Computed values

α-quartz SiO2 (P3221, no. 154), complex of a C atom occupying an O lattice site and a Sn atom occupying a Si lattice site (C_O–Sn_Si), charge +1, spin 1/2, about C1 symmetry, nucleus: O with 1 C at 1.36 Å and 1 Si at 1.68 Å, 1.36 Å from the atom with the most spin by HSE (remark: this charge is never the stable one) → integrated p spin density inside the atomic PAW sphere 0.071 electrons
monoclinic HfO2 (P21/c), interstitial Ni, charge +1, spin 1/2, about Ci symmetry, nucleus: O with 1 Ni at 1.98 Å and 3 Hf at 2.09 to 2.17 Å, 1.98 Å from the atom with the most spin, mean of 2 alike by HSE → integrated p spin density inside the atomic PAW sphere 0.026 electrons
beta-Si3N4, complex of a Ge atom occupying a Si lattice site and H at an interstitial site (Ge_Si–H_i), charge 0, spin 1/2, about Cs symmetry, nucleus: N with 3 Si at 1.74 Å, 3.61 Å from the atom with the most spin by HSE (remark: this charge is never the stable one) → integrated p spin density inside the atomic PAW sphere 0.010 electrons